Computed values

formula & case & theory & remark & oxygen K-edge photoabsorption onset (defined by σ reaching 0.25 Mb) [eV] & intensity-weighted mean energy of the O K-edge absorption (528–548 eV) [eV] & photon energy of the 1st of 2 absorption maxima at the oxygen K edge [eV] & photon energy of O K-edge absorption peak 2 of 2 [eV] \\
\hline
amorphous InGaZnO4 (cooled at 270 K/ps) & O atom (neighbours Ga at 1.88 Å (which has 4 O), Ga at 1.97 Å (5 O), In at 2.24 Å (5 O), In at 2.55 Å (6 O)), defect-free, quenched sample 3, 1 eV broadening, energy scale calibrated to ZnO's measured peak & r2SCAN with half a core hole & such values missed their lab check; a learned potential made the glass & 532.33 & 538.74 & 535.5 & 543.9 \\
amorphous 4:1:1 indium-gallium-zinc oxide & O atom (neighbours Zn at 1.93 Å (which has 4 O), Zn at 1.94 Å (4 O), In at 2.08 Å (5 O), In at 2.37 Å (6 O)), no defects, quench #1, broadening = 1 eV, energy calibrated to expt. ZnO peak & r2SCAN with half a core hole & such values missed their lab check; a learned potential made the glass & 531.97 & 538.69 & 534.6 & 537.7 \\